Computed values

| compound | theory | remark | minimum activation energy for surface diffusion by hopping [eV] |
|---|---|---|---|
| single W adatom on monolayer h-BN under 3% of biaxial tension | PBEsol | the same calculation in r2SCAN+rVV10 missed its lab check on barriers; functionals disagree on its spin | 0.043 |